Calculated properties

When a Cl atom (bonded to Mo; accepting an H bond from O) of intact adsorbed MoOCl4 on hydroxylated alpha-phase Al₂O₃ (0001) with 15.3 × 10¹⁴ bridging OH groups per cm² (surface concentration Γ = 0.73 nm⁻²) is calculated with HSE06 ΔSCF on r2SCAN+rVV10 geometries (remark: not checked against measurements; a bond of the surface opens; less sure, as electrons probably drifted into a level that the hole pulls down), the Cl 2p3/2 core-level shift with respect to Mo-bound Cl in gaseous MoOCl₄ is -3.46 eV.
When a Cl atom (bonded to Al, and to Ru of the surface) of intact adsorbed AlMe2Cl on (2×2)-O/Ru(0001) (0.25 ML, hcp hollow) (surface concentration Γ = 0.99 nm⁻²) is calculated with PBEsol ΔSCF on r2SCAN+rVV10 geometries (remark: not checked against measurements), the core-level Cl 2p3/2 binding-energy shift (relative to Cl bonded to Al in gaseous AlMe2Cl, after adding the adsorbate-free surface's work function) is -1.62 eV.
We ran r2SCAN ΔSCF on r2SCAN+rVV10 geometries on a Cl atom (in ClF, which has no bond to the surface; bonded to F) of reacted ClF3 (split into ClF (with no bond to the surface) and 2 × F (on Si)) on H/Si(111) (1 ML, one H on each top Si) (surface concentration Γ = 0.87 nm⁻²) (remark: not checked against measurements; other products may be lower; less sure, as electrons probably drifted into a level that the hole pulls down; a charge-transfer final state, so the main line may lie higher) and found that its Cl 2p3/2 binding energy shift relative to Cl bonded to 3 F in gas-phase ClF₃ is -8.55 eV and its Cl 2p3/2 BE shift due to final-state effects, referenced to Cl with 3 bonded F neighbors in ClF₃ vapor is -4.00 eV.
When a Cl atom (in Cl3Hf; bonded to Hf; one of 3 alike) of the adsorbed product of the step O-H* + HfCl4 → O-HfCl3* + HCl on α-quartz SiO2(0001) with 9.7 geminal silanols per nm² (coverage 0.70 per nm²) is calculated with r2SCAN ΔSCF on r2SCAN+rVV10 geometries (remark: not checked against measurements; the product may have lower forms), the Cl 2p3/2 core-level shift with respect to Hf-bound Cl in gaseous HfCl₄ is -1.31 eV, the initial-state contribution to the Cl 2p3/2 core-level shift relative to Cl bonded to Hf in gas-phase HfCl₄ is -0.63 eV and the final-state contribution to the Cl 2p3/2 core-level shift relative to Cl bonded to Hf in gas-phase HfCl₄ is -0.68 eV.